Calculated properties

At the r2SCAN+rVV10 level, the ZrSe2-on-GaSe bilayer (parallel, AbbA BcA → AbbA CaB sliding) (stacking sequence read from the bottom up, capital letters denote anions, lattice-matched by strain) (remark: not checked against measurements) shows a sliding barrier (out of AbbA BcA stacking) of 21.19 meV per unit cell, a sliding barrier per area (out of AbbA BcA stacking) of 1.722 meV/Å² and a sliding barrier (out of AbbA CaB stacking) of 7.26 meV per unit cell.